| crystal | system | theory | remark | ¹⁷O quadrupole coupling constant (C_Q) [MHz] |
|---|---|---|---|---|
| a-InGaZnO4 (low density, 4.75 g/cc) | O atom (bonded to 2 Ga and 1 Zn; 3.65 Å from the defect) at an O vacancy holding two H (charge +2; as one H on metal and a hydroxyl; the missing O was bonded to 1 Ga and 2 Zn; nearest metals Ga at 1.8 Å, Zn at 2.5 Å, Zn at 2.8 Å, In at 3.1 Å and Ga at 3.7 Å) | LAK on r²SCAN geometries | such values missed their lab check; a learned potential made the glass | 4.93 |